{"compound": "Zn2Fe", "space_group": "I4/mmm, #139", "method": "mBEEF", "total magnetic moment per atom [μ_B/atom]": 0.88}